We ran vdW-DF-cx on MoSSe (space group P-6m2) (remark: doubtful: it includes the strain energy of another functional's geometry) and found that its ΔEf is -0.86 eV/atom.
We ran PBE+D3(BJ) on TiZr2TaSe8 (space group C2/m) (+1.5% (100) biaxial strain) and found that its a is 24.72 angstrom, its unit-cell parameter b is 3.651 angstrom, its lattice parameter c is 6.326 angstrom, its theoretical density is 6.276 g cm⁻³, its ⟨dNN⟩ is 2.637 angstrom and its shortest Se–neighbor distance in the first coordination shell is 2.595 angstrom.
When AlB5Sb6 (space group P-6m2) is calculated with PBE+D3(BJ) (remark: doubtful), the density of electronic states g(E) within roughly 0.4 eV on either side of the Fermi level is 0.315 states/eV per atom.
When YAlN2 (space group P4/mmm) is calculated with SCAN, the bulk elastic modulus is 184 GPa.
We ran DFT (PBEsol) on zinc-blende HfC (space group F-43m) (at 12 GPa) and found that its computed band-gap energy is 0.22 eV.
When ordered SnS0.5Se0.5 (space group P4/mmm) is calculated with DFT (PBEsol), the theoretical density is 5.769 g cm⁻³, the ⟨dNN⟩ is 2.927 angstrom, the a is 4.139 angstrom, the lattice parameter c is 5.854 angstrom and the ⟨d⟩ from the Sn site to its 6 NNs is 2.927 angstrom.
We ran DFT (PBE) on YScAlN3 (space group P3m1) and found that its reciprocal of the direction-averaged inverse hole effective mass is 0.422 m0.
When B2NP (space group P3m1) is calculated with DFT (PBEsol), the ΔEf is -0.32 eV/atom.
We ran HSE06@PBE on matlockite-type SrFCl (space group P4/nmm) (-1.2% (001) biaxial strain) and found that its computed minimum direct band gap is 7.295 eV.
We ran r2SCAN meta-GGA on PbPdS2 (space group Imma) (at 8 GPa) and found that its a is 6.505 angstrom, its unit-cell parameter b is 11.83 angstrom, its lattice parameter c is 4.041 angstrom, its theoretical density is 8.066 g cm⁻³, its ⟨dNN⟩ is 2.437 angstrom and its shortest Pd–neighbor distance in the first coordination shell is 2.311 angstrom.
We ran DFT (PBE) on HfTa2Nb2C5 (space group R-3m) (-4.5% biaxial strain in the (0001) plane, other dimensions held) and found that its density of electronic states g(E) within roughly 0.2 eV on either side of the Fermi level is 0.283 states/eV per atom, its strain energy is 115.9 meV per atom and its average of the two in-plane principal stresses (tension taken as positive) is -39.13 GPa.
We ran PET-OMat-S (machine-learned potential) on Cu2IrGa (space group Fm-3m) and found that its mean atomic volume is 13.3 A^3/atom.
When TaSbO5 (space group Amm2) is calculated with DFT (PBEsol), the computed band-gap energy is 1.21 eV.
When Li2CoSi2O6 (space group C2/c) is calculated with r2SCAN meta-GGA, the total magnetic moment per atom is 0.27 μB/atom.
When Ba4AuVO6 (space group Cmcm) is calculated with PBE+U, the maximum spin magnetic moment on a single atom is 1.740 μ_B.
We ran GFN1-xTB (tight binding) on ordered Sn0.1Ge0.9 (space group Imm2) and found that its lowest Γ-point phonon frequency excluding acoustic modes (imaginary reported as negative) is 44.21 cm⁻¹.
When C15 SrAl2 is calculated with PET-OMat-S (machine-learned potential), the mean atomic volume is 23.7 A^3/atom.
When ordered YSc0.5In0.5N2 (space group P2/m) is calculated with DFT (PBEsol), the theoretical density is 6.240 g cm⁻³, the ⟨dNN⟩ is 2.329 angstrom, the a is 5.744 angstrom, the unit-cell parameter b is 3.345 angstrom, the lattice parameter c is 5.818 angstrom and the conventional-cell β is 110.5 deg.
When ordered YSc0.5Al0.5N2 (space group R3m) is calculated with MACE-MPA-0 (machine-learned potential) (remark: without LO-TO splitting), the ω_max(Γ) is 619 cm⁻¹.
When half-Heusler DyPtBi (-1% (001) biaxial strain) is calculated with DFT (PBE) (remark: doubtful: the cells may be in different spin or electronic states, so their differences needn't come from the stated change), the total magnetic moment per atom is 1.60 μB/atom.
We ran HSEsol on Ba3SiSe (space group P3m1) (using the Sr3SiSe cell parameters) and found that its computed minimum direct band gap is 0.796 eV.
Experiment gives CdTe (F-43m) a bulk modulus of 42.5 GPa (zincblende, ultrasonic). When zinc-blende cadmium telluride (space group F-43m) is calculated with Stillinger-Weber (force field), the bulk elastic modulus is 43 GPa.
When BiSbS3 (space group C2/m) is calculated with DFT-LDA, the ΔEf is -0.42 eV/atom.
When Ta2Nb4C3 (space group C2/m) (C2/m atomic arrangement with 44% mixed pairs) is calculated with DFT (PBEsol), the mean atomic volume is 13.7 A^3/atom.
When ordered Mg0.75Cd0.125Zn0.125S (space group Cmmm) is calculated with revPBE+D3, the effective mass of electrons is 0.31 m0.
We ran SevenNet-l3i5 (machine-learned potential) on LiAgTa2O6 (space group R3) and found that its mean atomic volume is 11.9 A^3/atom.
When barium peroxide (space group I4/mmm) (using the SrO2 cell parameters) is calculated with r²SCAN+rVV10, the lowest Γ-point phonon frequency excluding acoustic modes (imaginary reported as negative) is 258.0 cm⁻¹.
When TiSnSi2O8 (space group Immm) is calculated with DFT (PBE), the computed band-gap energy is 1.81 eV.
When ordered In0.75Al0.25Sb (space group Cm) (+1% (010) biaxial strain) is calculated with DFT (PBEsol), the strain energy is 1.615 meV per atom and the average of the two in-plane principal stresses (tension taken as positive) is 0.804 GPa.
We ran DFT (PBE) on TaMnB2 (space group Amm2) (using the VMnB2 cell parameters) and found that its density of electronic states g(E) within roughly 0.2 eV on either side of the Fermi level is 0.491 states/eV per atom, its avg. Fermi velocity vF is 3.768 10⁵ m/s, its spin polarization near EF is 24.63 % and its maximum spin magnetic moment on a single atom is 1.333 μ_B.
We ran PBE+D3(BJ) on AuGaSSe (space group P3m1) (using the AuAlSSe cell parameters) (remark: doubtful) and found that its first-shell ⟨d⟩ at the Ga site is 2.272 angstrom.
When Ge2SbGaTe5 (space group P3m1) (-0.8% biaxial strain in the (0001) plane) is calculated with MS2, the density of electronic states g(E) within roughly 0.2 eV on either side of the Fermi level is 0.308 states/eV per atom.